| Crystal | Space group | Case | Method | Remark | Result |
|---|---|---|---|---|---|
| Ru(0001) with 1 ML of H in fcc sites | - | C atom (in C12H33HfN4, which has no bond to the surface; bonded to 3 H and C; one of 4 alike) of reacted Hf(NEtMe)4 (turned into C12H33HfN4 (with H from the slab, with no bond to the surface)), coverage 0.63 × 10¹⁴ cm⁻² | RPBE ΔSCF on r2SCAN+rVV10 geometries | its lab check passed, but had no case like this; other products may be lower; the hole is probably overscreened in this small cell | core-level C 1s binding energy (from the Fermi level, calibrated to one measured line) 285.50 eV |
| monoclinic gallium oxide | - | magnesium–gallium defect pair (Mg_Ga–Ga_i), most stable configuration of each charge state | r2SCAN meta-GGA | not checked against measurements | relaxation volume (charge +2, Fermi level at the valence band top) 11.0 Å³; relaxation volume (charge +2, Fermi level at the conduction band bottom) 25.4 Å³; slope of the formation energy with tensile biaxial strain in the (001) plane (charge +2, Fermi level at the valence band top) -43 meV/%; slope of the formation energy with tensile strain under uniaxial stress along [100] (charge +2, Fermi level at the valence band top) -48 meV/% |
| zinc-blende SiGe | - | carbon–vacancy defect pair (C_Si–Va_Ge), chemically ordered alloy, total spin moment of 1 μ_B in the -1 charge state and 0 μ_B in the -2 charge state | HSE06 hybrid DFT | the same atoms are lower as another defect; such values missed their lab check | emission width at 0 K (hole capture at charge -2) 0.15 eV |
| MgZn3Se4 | P-43m | Au on Mg's site, an ordered alloy, with the pure elements as reservoirs | HSE06 hybrid DFT | not checked against measurements | formation energy with Fermi level in mid gap 3.42 eV; most stable charge with Fermi level in mid gap -1 e; formation energy with Fermi level at valence band top (charge +1) 3.46 eV; formation energy with Fermi level at valence band top (charge 0) 3.83 eV; formation energy with Fermi level at valence band top (charge -1) 4.74 eV |
| hydroxylated monoclinic HfO2(-111), with 2.3 terminal OH, 2.3 bridging OH and 2.3 H2O per nm² | - | reaction O-H* + AlMe2(OiPr) → O-AlMe(OiPr)* + CH4 (first ligand exchange), 1.31 nm² cell | ωB97M-V//r2SCAN+rVV10 | r2SCAN+rVV10 missed its lab check on barriers | transition-state energy (relative to the separated reactants) -1.73 eV; reverse barrier (from the adsorbed products) 2.58 eV |
| adsorbed nitrogen atom on an iridium (111) surface already bearing 3.1 acetylacetonate groups per square nanometer | - | 1.61 nm² cell, acac: acetylacetonate | optB88-vdW//rev-vdW-DF2 | the same calculation in rev-vdW-DF2 missed its lab check on clean surfaces; the layer rearranges into a lower form than its reference; the search may have missed a lower arrangement of the layer; the clean surface's cell may differ in width | change in adsorption energy from the clean surface (positive if weaker) 0.24 eV |
| pseudomorphic Si0.5Ge0.5/Si(001) | - | Si atom (bonded to 2 Si at 2.37 Å and 1 Ge at 2.56 Å; 2.0 Å from the defect's centre; 0.8 Å into the Si from the interface) at a Si vacancy (charge 0; 0.7 Å into the Si0.5Ge0.5 from the interface) in a stack | PBEsol ΔSCF on HSE06 geometries | atoms' shifts narrowly missed their lab check; one small model of the interface; the frozen core made Si's shifts 12% too large in test molecules | core-level Si 2p binding-energy shift (relative to the same atom without the defect) 0.04 eV; initial-state part of the Si 2p shift (relative to the same atom without the defect) 0.44 eV; final-state (screening) part of the Si 2p shift (relative to the same atom without the defect) -0.40 eV |
| monoclinic zirconia | No. 14 | lanthanum–vacancy defect pair (La_Zr–Va_O), charge -2, spin 1/2, on the O site with 3 Zr at a mean 2.09 Å, about C1 symmetry, nucleus: Zr with 7 O at 2.11 to 2.26 Å, 3.27 Å from the atom with the most spin | DD-PBE0 on HSE06 geometries | - | net spin on the atom (in its Voronoi cell) 0.150 electrons |